{"compound": "Be3Cd2Se4S(1 1 0) slab", "space_group": "P1", "method": "r2SCAN+rVV10", "surface energy γ [J/m²]": 0.6}
{"compound": "chalcopyrite GaCuTe2(1 0 2) slab", "space_group": "I-42d", "method": "r²SCAN", "surface energy γ [J/m²]": 0.4}
{"compound": "AgPN2(1 0 1) slab", "space_group": "I-42d", "method": "r²SCAN", "remark": "may be polar", "surface energy γ [J/m²]": 1.6}
{"compound": "CaSrKNF2(0001) slab", "space_group": "P3m1", "method": "r²SCAN", "remark": "may be polar", "surface energy γ [J/m²]": 0.6}
{"compound": "In2TeO6(11-21) slab", "space_group": "P321", "method": "r2SCAN+rVV10", "remark": "may be polar", "surface energy γ [J/m²]": 1.5}
{"compound": "TaTi2B4(1 1 2) slab", "space_group": "Imm2", "method": "r²SCAN", "surface energy γ [J/m²]": 3.2}
{"compound": "Zr5N6", "space_group": "P63/mmc", "system": "(11-22) surface", "method": "r²SCAN", "surface energy γ [J/m²]": 2.0}
{"compound": "Ru15Ti16Sb(1 1 0) slab", "space_group": "Fm-3m", "method": "r²SCAN", "surface energy γ [J/m²]": 2.5}